Calculated properties

* B2 FeCo, +4.5% biaxial strain in the (110) plane: hybrid DFT (HSE06) computed bandgap energy 0.00 eV; vs experiment: unstrained FeCo (phase not stated): band gap = 0 eV (metallic, no gap)
* RhCs<sub>2</sub>Cl<sub>5</sub> [P4/mmm, no. 123]: hybrid DFT (HSE06) (remark: doubtful) computed bandgap energy 1.15 eV